Simulation summary

compound, symmetry, system, functional, remark, result
wurtzite aluminum nitride, -, "Tc atom occupying an Al lattice site, M_tot = 1 μ_B at q = +1, M_tot = 0 μ_B at q = 0", DFT-r2SCAN, such values missed their lab check, emission linewidth at 0 K for electron capture by the +1 charge state 0.47 eV; free-to-bound emission linewidth at 0 K (hole capture in charge state 0) 0.48 eV
ordered Hf0.5Zr0.5O2, "Pc, No. 7", "complex formed by an Al atom occupying a Zr lattice site and a La atom occupying a Zr lattice site, polar orthorhombic phase, Hf and Zr in alternate (001) planes, charge -1, spin 1/2, about C1 symmetry, nucleus: O with 2 Zr at 2.06 to 2.15 Å and 1 Hf at 2.13 Å, 2.65 Å from the atom with the most spin", r2SCAN on HSE06 geometries, this charge is never the stable one, ¹⁷O CQ 1.41 MHz; atomic spin population (Voronoi partitioning) 0.042 electrons
cleavage of the Si–Ge bond by aqueous F⁻ in the SiH2(GeH3)-GeH3 cluster model of SiGe, -, "1 explicit waters beyond the reactants, c(etchant) = 1 mol/L, associative", ωB97M-V/SMD//B3LYP-D4, "this method missed its lab check; with so few waters the separated reactants lie too high, so the etchant seems too reactive", Gibbs free energy of the product complex relative to the separated reactants at 25 °C -60.4 kJ mol⁻¹
amorphous GaZnO_x (Ga/Zn = 5/1), -, "O vacancy with one H 2.9 Å away (charge 0; as H on metal; the missing O was bonded to 3 Ga; the metals nearest to the vacant site are Ga at 1.7 Å, Ga at 1.8 Å, Ga at 2.2 Å, Ga at 3.4 Å and Ga at 3.4 Å)", DFT-HSE06, not checked against measurements; a learned potential made the glass, energy relative to the average of the states with one more and one fewer electron (positive means this form is never stable) 1.20 eV
niobium nitride (Nb4N3), "I4/mmm, No. 139", "Ni dissolved, chemical-potential range limited by precipitation of the pure elements or by vacancies forming spontaneously, without other compounds as competing phases", DFT-r2SCAN, not checked against measurements; this route is in doubt, "activation energy for interstitial diffusion at equilibrium under Nb-rich conditions, referenced to the most stable site 3.54 eV; activation energy for interstitial diffusion at equilibrium under N-rich conditions, referenced to the most stable site 4.97 eV"
the reaction Sc(MeCp)3(g) + 1/2 Si2H6(g) → ScSi(s) + 3 cyclo[C(CH2)CHCHCHCH](g) + 3 H2(g), -, -, ωB97M(2) with measured sublimation enthalpies and rev-vdW-DF2's formation energy of the solid, the same calculation in ωB97M-V missed its lab check, heat of reaction at 298 K (ΔH) 5.34 eV
amorphous Ga-Zn oxide (Ga:Zn = 2:1), -, "O atom (bonded to 1 Ga and 3 Zn; 3.05 Å from the defect) at interstitial H (charge +1; as a hydroxyl; nearest metals Ga at 2.3 Å, Zn at 2.6 Å, Zn at 2.6 Å, Ga at 3.0 Å and Zn at 3.3 Å)", DFT-r2SCAN, "not checked against measurements; a learned potential made the glass; without the cell's charged background, about 0.2 eV higher per unit of positive charge; with the core hole its sign may differ", "O 1s binding energy shift in the initial-state approximation, relative to the O mean in the pristine film 0.29 eV; initial-state contribution to the O 1s binding energy shift, referenced to the same atom with no defect present -0.05 eV"
Al7BN8, "Cm, No. 8", "P atom occupying a N lattice site, ordered alloy structure, 2a position with a local environment of 1 B and 3 Al, site–neighbour distances averaging 1.83 Å", DFT-r2SCAN, -, "shortest P–N bond length, q = +6 1.73 Å; off-centre displacement of the P atom at charge +6 1.77 Å; shortest P–N bond length, q = +4 1.76 Å; off-centre displacement of the P atom at charge +4 1.36 Å; shortest P–N bond length, q = +2 1.87 Å; off-centre displacement of the P atom at charge +2 0.27 Å"
bare Ir(111), -, "band of the symmetric Mo-F stretch of F bonded to Ir and Mo (mixed with the skeletal bend at Mo bonded to five F and Ir; the higher in wavenumber of 2 such; one mode per cell) at the reacting site after the step MoF6 → MoF5* + F*, 1.0 nm² cell", DFT-PBEsol, not checked against measurements; the product may have lower forms, infrared band strength per cell for out-of-plane polarisation 1.9 km/mol
NF3 on an otherwise clean Ni(111) surface, -, "coverage 1.20 per nm², reacted: split into NF (on Ni) and 2 × F (on Ni), 2 F-N bonds opened", r2SCAN+rVV10, this method missed its lab check; other products may be lower, "reactive chemisorption energy, gas-phase reference (negative = exothermic) -6.18 eV"
prereaction complex for gas-phase formation of Sn(CH3O)2Cl2 and HCl from Sn(CH3O)Cl3 and CH3OH by protonolysis, -, spin-zero state, r2SCAN-D4//ωB97X-D3(BJ), not checked against measurements, "enthalpy minus the summed enthalpies of the isolated reactants, all at 298 K -52.1 kJ mol⁻¹"
amorphous indium gallium zinc oxide with an atomic ratio of In:Ga:Zn = 2:3:1, -, "O atom (neighbours Ga at 1.80 Å (which has 4 O), Ga at 1.85 Å (4 O), In at 2.28 Å (5 O); 3.38 Å from the defect) at an O vacancy (charge +2; the missing O was bonded to 1 In and 2 Ga; nearest metals Ga at 2.4 Å, In at 2.5 Å, Ga at 3.4 Å, In at 3.4 Å and Ga at 3.4 Å), broadening of 1 eV, energy axis shifted so the ZnO peak matches experiment", LAK with a full core hole on r2SCAN geometries, such values missed their lab check; a learned potential made the glass; includes a lasting rearrangement of the glass, leading-edge position of the O K-edge XAS at σ_abs = 0.25 Mb 531.96 eV; centroid energy of the O K-edge absorption spectrum between 528 and 548 eV 538.59 eV; oxygen K-edge absorption peak energy (1st of 2 peaks) 533.8 eV; O K-edge photoabsorption peak location (no. 2 of 2) 538.5 eV
"Au interstitial in hydrogenated amorphous silicon carbonitride (a-SiCN:H, 39 at.% H)", -, averaged over the lowest-energy site in each cell, DD-PBE0 on r2SCAN geometries, "not checked against measurements; the glass is a bond-switching model; charge or spin leaves the guest in some cells; this method may prefer other sites; a charge between them is left out, as it didn't stay on the guest", (1+/3+) thermodynamic transition level above the valence band edge 0.56 eV
alpha-Al2O3, R-3c, "F on O's site next to Ge on Al's site, charge +1, spin 1/2, about C1 symmetry, nucleus: Al with 6 O at 1.86 to 1.97 Å, 3.55 Å from the atom with the most spin", DD-PBE0 on HSE06 geometries, this charge is never the stable one; the isotropic part lacks core polarization, isotropic component of the aluminum-27 hyperfine interaction 7.35 MHz; ²⁷Al dipolar hyperfine coupling b (A∥ = a_iso + 2b) 0.89 MHz
Pt2Si (diplatinum silicide), "I4/mmm, No. 139", "tensile loading in the [001] direction, uniaxial stress state", DFT-r2SCAN, past the first instability in r2SCAN, interatomic distance for the most elongated Pt–Pt neighbor pair under 32.5% tensile strain 3.948 Å; interatomic distance for the most elongated Pt–Pt neighbor pair under 35% tensile strain 4.022 Å; interatomic distance for the most elongated Pt–Pt neighbor pair under 37.5% tensile strain 4.097 Å; interatomic distance for the most elongated Pt–Pt neighbor pair under 40% tensile strain 4.171 Å; interatomic distance for the most elongated Pt–Pt neighbor pair under 42.5% tensile strain 4.246 Å; interatomic distance for the most elongated Pt–Pt neighbor pair under 45% tensile strain 4.320 Å
hydroxylated m-HfO2(-111) with 2.3 terminal and 2.3 bridging OH per nm², -, "reaction O-SiH3* + H2O → O-SiH2(OH)* + H2 (co-reactant's ligand exchange; following O-H* + SiH3(NiPr2) → O-SiH3* + HNiPr2; the grafted Si is bonded to two O of the surface), simulation cell of area 1.31 nm²", HSE06-D3(BJ)//r2SCAN+rVV10, r2SCAN+rVV10 missed its lab check on barriers; a higher saddle may lie on the way; a state may be no true minimum; the barrier may be largely the molecule's release from another site, reverse activation energy relative to the adsorbed products 1.61 eV
HI adsorbed on the (111) surface of Rh precovered with 2.5 Me-amd per nm², -, "1.57 nm² cell, Me-amd: N,N'-dimethylacetamidinate", rev-vdW-DF2, this method missed its lab check on clean surfaces, adsorption energy (negative values indicate binding) -0.76 eV
ZrSi2 (zirconium disilicide), "Cmcm, No. 63", "Mo diffusion via vacancies, on Zr's site, paired with a Zr vacancy, axes c < a < b", DFT-r2SCAN, not checked against measurements; an upper bound; activation energies built on it missed their lab check, "migration barrier Em (∥ [100]) 4.64 eV; upper-bound migration barrier for diffusion in the (010) plane 4.85 eV; upper bound on the barrier to 3D long-range migration, Em 5.79 eV; E_saddle,max (solute hops) − E_min (solute–vacancy pair) 4.23 eV"
solid Cr(C10H16Si)(CO)3 (C10H16Si has SMILES Cc1ccc([Si](C)(C)C)cc1), -, P21/c molecular crystal with 4 formula units in the primitive unit cell, r2SCAN-D4//rev-vdW-DF2, the same calculation in rev-vdW-DF2 missed its lab check on differences between like compounds, "static energy of sublimation ΔE_sub, phonons and molecular vibrations excluded 112.7 kJ mol⁻¹; approximate solid-to-gas enthalpy change at 298 K (static energy change − 2RT) 107.8 kJ mol⁻¹; ΔE_disp (D4 part of the static sublimation energy) 65.2 kJ mol⁻¹"
perovskite-phase BaZrO3 with 1 gallium and 1 niobium co-substituted for zirconium in every 8 formula units, -, "most favorable arrangement found, cell and ions relaxed, space group C2/m, referred to pseudo-cubic axes a ≤ b ≤ c", r2SCAN+rVV10, not checked against measurements; its symmetry isn't settled, a 4.148 Å; b-axis lattice constant 4.148 Å; lattice parameter c 4.175 Å; Vf.u. 71.84 Å³; mean interoctahedral B–X–B bond angle 179.6 °
wurtzite gallium nitride, "P6_3mc, No. 186", "complex formed by a Li atom occupying a Ga lattice site and a Si atom occupying a Ga lattice site, charge +1, spin 1, about C1 symmetry, nucleus: Li with 4 N at 1.93 to 2.31 Å, part of the defect, 2.23 Å from the atom with the most spin", DD-PBE0 on HSE06 geometries, -, isotropic hyperfine constant a(⁷Li) -6.06 MHz; dipolar HFCC A_dip of ⁷Li (A∥ = A_iso + 2A_dip) -1.39 MHz; ⁷Li quadrupolar coupling constant CQ 0.39 MHz; atomic spin population (Voronoi partitioning) 0.057 electrons
dissociation of adsorbed NH3 to adsorbed NH2 and H on Mo(321) with 1.8 preadsorbed acetylacetonate ligands per nm², -, "1.67 nm² cell, acac: acetylacetonate", harmonic transition-state theory on RPBE//rev-vdW-DF2, the layer has a lower arrangement that the search missed; any barrier to entering the layer is left out, "log10(reaction probability per collision from the gas) at 300 °C, site blocking by the layer ignored -3.8"
amorphous In-Ga-Zn oxide (In:Ga:Zn = 5:1:6), -, "O atom (bonded to 1 In and 3 Zn; 2.66 Å from the defect) at an O vacancy holding two H (charge +2; as one H on metal and a hydroxyl; the missing O was bonded to 1 In and 2 Zn; nearest metals Zn at 1.9 Å, Zn at 2.0 Å, In at 2.2 Å, Zn at 2.7 Å and Zn at 3.1 Å)", HSE06 on r2SCAN geometries, such values missed their lab check; a learned potential made the glass, ¹⁷O quadrupole coupling C_Q (eQV_zz/h) -2.12 MHz
ordered inverse spinel zinc orthostannate, "P4_122, No. 91", Gd atom occupying a Sn lattice site, DFT-r2SCAN, -, QTAIM charge of the Gd atom with the defect in the +1 charge state 2.14 e; QTAIM charge of the Gd atom with the defect in the -1 charge state 2.15 e
α-cristobalite SiO2(101) with 4.9 single silanols per nm², -, "reaction O-Pd(acac)* + HCOOH → O-Pd(O2CH)* + Hacac (co-reactant's ligand exchange; following O-H* + Pd(acac)2 → O-Pd(acac)* + Hacac; the grafted Pd is bonded to one O and one OH of the surface), 1.63 nm² cell", rev-vdW-DF2//r2SCAN+rVV10, r2SCAN+rVV10 missed its lab check on barriers, energy barrier relative to the adsorbed reactants 1.27 eV; ΔE‡ relative to separated reactants 0.45 eV; reverse activation energy relative to the adsorbed products 0.00 eV
the gas-phase protolysis TiCl3F + HF → TiCl2F2 + HCl, -, -, ωB97X-D3(BJ), -, entropy of reaction at 298 K and 1 bar 5.8 J/(mol K); ΔZPVE from reactants to products -4.1 kJ mol⁻¹
aqueous [CoBr2(H2O)4], -, "octahedral, quartet", ωB97M-V/SMD//B3LYP-D4 with no outer waters, -, lowest Co–Br Wiberg bond index 0.24; WBI_max(Co–Br) 0.25; Co–O(H2O) WBI 0.15
layered hexagonal (held flat) Al0.67Sc0.33N with C on 2.08% of the anion sites and O on 2.08% of the anion sites, -, "zero stress, one Al32Sc16CN46O special quasirandom structure (SQS)", r2SCAN+rVV10, -, volume/cation 21.87 Å³; c/a ratio 1.256
layered hexagonal (held flat) ZnO with Mn on 16.7% of the cation sites, -, "stress-free, one quasi-random Zn40Mn8O48 cell", HSE06 on r2SCAN+rVV10 geometries, not checked against measurements, "valence-band maximum relative to that of the wurtzite phase, aligned at the anions 0.52 eV; ΔCBM vs. wurtzite, anion alignment 0.07 eV"
a Si dangling bond (backed by two C and one N) with added SH near the interface of nitrided SiO2 on 4H-SiC(11-20), -, 0.7 Å into the 4H-SiC from interface 2, DFT-HSE06, "one site in one model; the site was built around H, so may be tight; a lower structure may be missing; not checked against measurements", "E_bind (>0 = bound) relative to free SH•, charge +1 before and after 0.97 eV; E_bind (>0 = bound) relative to free SH•, charge 0 before and after 2.64 eV; binding energy (positive if bound) relative to a free SH radical (Fermi level at the VBM of 4H-SiC) 1.23 eV; binding energy (positive if bound) relative to a free SH radical (Fermi level at mid-gap of 4H-SiC) 2.64 eV; binding energy (positive if bound) relative to a free SH radical (Fermi level at the CBM of 4H-SiC) 2.27 eV"
NbSi2 (niobium disilicide), "P6_222, No. 180", interstitial In diffusion, PBEsol on r2SCAN geometries, not checked against measurements, migration barrier Em (∥ [001]) 1.89 eV; 3D migration barrier 2.23 eV; dissolution energy of In at the rate-limiting saddle point (reference: bulk indium) 6.72 eV
Pca2₁ HfO2 with Sc on 12.5% and Mo on 6.25% of the cation sites, -, "cell and ions relaxed to zero stress, single Hf26Sc4Mo2O64 SQS cell, single-domain state, 1 along the long axis, 3 along P measured from the fluorite phase", DFT-PBEsol, not checked against measurements, "33 component of the piezoelectric strain tensor d -2.2 pm/V; 31 component of the piezoelectric strain tensor d -5.5 pm/V; 32 component of the piezoelectric strain tensor d -2.2 pm/V; 15 component of the piezoelectric strain tensor d -5.5 pm/V; 24 component of the piezoelectric strain tensor d 7.7 pm/V; d33,f (clamped film, along c) -4.31 pm/V"